Cs3LaF6 (Ia-3) / DFT-HSE06 / theoretical bandgap energy 7.25 eV
LaSc(BO3)2 (R-3) / DFT-HSE06 / theoretical bandgap energy 6.66 eV
Y7Sc4ReN12 (P3m1) / r2SCANh / theoretical bandgap energy 0.00 eV
NaCaSn3GeAs4 (Pm) / DFT-HSE06 / theoretical bandgap energy 0.00 eV
Ba2RuH6 (Fm-3m) / DFT-HSE06 / theoretical bandgap energy 3.21 eV
ordered inverse spinel Mg2MnO4 / r2SCANh / theoretical bandgap energy 4.01 eV
KSrTiTaN4 (P4/nmm) / DFT-HSE06 / theoretical bandgap energy 0.00 eV
LiZn2GaO4 (Pmn2_1) / an optimally tuned hybrid with spin-orbit coupling / theoretical bandgap energy 4.76 eV
LiBaAl3N4 (P4_2/m) / DD-r2SCANH with spin-orbit coupling / theoretical bandgap energy 4.15 eV
Ba3PtO4 (Pmm2) / HSEsol / theoretical bandgap energy 1.29 eV
KSc21Te32 (P2/m) / DFT-HSE06 / theoretical bandgap energy 0.67 eV
Ru3SeS5 (Pmn2_1) / DFT-HSE06 / theoretical bandgap energy 1.61 eV
Cu2BeSiTe4 (Pmn2_1) / r2SCAN+rVV10 / theoretical bandgap energy 0.40 eV
Ca3PbSe4 (P2/c) / G0W0 with spin-orbit coupling / theoretical bandgap energy 3.34 eV
LaTaON2 (Pna2_1) / DFT-r2SCAN / theoretical bandgap energy 1.60 eV; vs lab value: LaTaON2 (phase not stated): optical gap 2.0 eV (powder, diffuse reflectance onset)
Mg7Zn8Os(CO3)16 (R-3) / DFT-HSE06 / theoretical bandgap energy 2.77 eV